CaAu₈ [I4/mmm, #139] by r²SCAN -> unscreened plasma energy of free electrons 6.05 eV, least unscreened plasma energy over polarisations 5.72 eV, plasmonic quality −ε1/ε2 at 633 nm 1.6, sunlight absorbed by an opaque piece 25 %, daylight through a 10 nm film 47 %, width of hyperbolic range 0.00 eV